First-principles data

the W/o-Hf0.5Zr0.5O2/W stack in short circuit ((001)-oriented Pca2_1 film, (110)-oriented metal) (8 cation planes thick, ordered alloy, bcc W strained to fit the film, abrupt single-domain model, polarization counted from cubic fluorite, with Ru in place of the metal of the electrode's first plane at its top interface, polarized toward the top interface, planes counted from the interface that the polarization points away from) was studied in r²SCAN+rVV10 (remark: not checked against measurements; an electrode reconstructed), where its average Bader charge of the cations in cation plane 1 equals 2.46 e, its average Bader charge of the cations in cation plane 2 equals 2.67 e, its average Bader charge of the cations in cation plane 3 equals 2.67 e, its average Bader charge of the cations in cation plane 4 equals 2.67 e, its average Bader charge of the cations in cation plane 5 equals 2.67 e and its average Bader charge of the cations in cation plane 6 equals 2.67 e.
Within r²SCAN+rVV10, a short-circuited Mo(110)/wurtzite Al0.67Sc0.33N(0001)/Mo(110) capacitor (8 cation planes thick, ordered alloy with zigzag chains of the rarer cation, bcc Mo strained to fit the film, abrupt single-domain model, with Sc in place of all the outermost cations at its top interface, polarized toward the top interface, planes counted from the interface that the polarization points away from) (remark: not checked against measurements) is found to have an average Bader charge of the cations in cation plane 1 of 2.18 e, an average Bader charge of the cations in cation plane 2 of 2.22 e, an average Bader charge of the cations in cation plane 3 of 2.22 e, an average Bader charge of the cations in cation plane 4 of 2.22 e, an average Bader charge of the cations in cation plane 5 of 2.22 e and an average Bader charge of the cations in cation plane 6 of 2.22 e.
a short-circuited CoSi2(001)/Hf0.5Zr0.5O2(001)/CoSi2(001) capacitor with a ferroelectric Pca2_1 film and Si-terminated electrodes (8 cation planes thick, ordered alloy, fluorite-type CoSi2 strained to fit the film, abrupt single-domain model, polarization counted from cubic fluorite, with 1/2 H added for each outermost cation at its top interface, polarized toward the top interface, planes counted from the interface that the polarization points away from) was studied in r²SCAN+rVV10 (remark: not checked against measurements; the electrode is strained by up to 5.1%), where its average Bader charge of the cations in cation plane 1 equals 2.58 e, its average Bader charge of the cations in cation plane 2 equals 2.67 e, its average Bader charge of the cations in cation plane 3 equals 2.67 e, its average Bader charge of the cations in cation plane 4 equals 2.67 e, its average Bader charge of the cations in cation plane 5 equals 2.67 e and its average Bader charge of the cations in cation plane 6 equals 2.67 e.